{"compound": "tau-MnAl", "space_group": "P4/mmm", "system": "-2.4% biaxial strain in the (110) plane", "method": "HSE", "remark": "doubtful", "volume [Å³/atom]": 15}